Simulation summary

According to SOGGA, Ca4Pd4As3P (space group Fmm2) (remark: doubtful: it includes the strain energy of another functional's geometry) has an excess enthalpy over a mechanical mixture of P-6m2 CaPdAs and P-6m2 CaPdP of 0.886 meV per atom.